Calculated properties

Within RPBE on r2SCAN geometries, Ru solute atom at an Pt lattice site, coherent TB on (111), in platinum (#225) (remark: not checked against measurements; this method finds another magnetic state) is found to have a segregation energy (on the site nearest the fault plane, negative if bound) of -0.007 eV and a segregation energy (on the lowest site near the fault, negative if bound) of -0.022 eV. Mo_Hf at the (111) CTB with a cation twin plane in hafnium(III) nitride (#225) was studied in PBEsol on r2SCAN geometries (remark: not checked against measurements; the reference site may not be converged), where its segregation energy (on the site nearest the fault plane, negative if bound) equals 0.340 eV and its segregation energy (on the lowest site near the fault, negative if bound) equals 0.096 eV. Within DFT-r2SCAN, substitutional V on the W site at the maximum of the generalized stacking fault energy (GSFE) curve for 1/2[11-1] slip on the (112) plane in wolfram (#229) (remark: not checked against measurements) is found to have a segregation energy (on the site nearest the fault plane, negative if bound) of 0.055 eV. In in place of one N atom 0.8 Å below the N-terminated ε-TaN(10-11) surface (In relaxes off the site) was studied in r2SCAN+rVV10 on rescaled rev-vdW-DF2 geometries (remark: the same calculation in rev-vdW-DF2 missed its lab check on pure metals; reference state: metastable, as a structure with a displaced host atom lies over 1 eV lower), where its segregation energy (from the like site 4.8 Å deep, negative if this site is favored) equals -9.62 eV. H in place of one Si atom 2.7 Å below the Si-terminated IrSi(011) surface (axes b < a < c) was studied in r2SCAN+rVV10 on rescaled rev-vdW-DF2 geometries (remark: the same calculation in rev-vdW-DF2 missed its lab check on pure metals; reference state: a whole plane shifted sideways, so it may depend on the slab's size), where its segregation energy (from the like site 4.5 Å deep, negative if this site is favored) equals 0.11 eV. Sb_Al in NiAl(100) (Al termination, depth 2.9 Å) was studied in rev-vdW-DF2 (remark: this method missed its lab check on pure metals), where its segregation energy (from the like site 5.7 Å deep, negative if this site is favored) equals -0.07 eV. Ga solute atom at an B lattice site, coherent TB on (111), in boron monophosphide (#216) (a rotation twin, charge 0) was studied in PBEsol on rescaled r2SCAN geometries (VASP) (remark: not checked against measurements), where its segregation energy (on the site nearest the fault plane, negative if bound) equals -0.118 eV.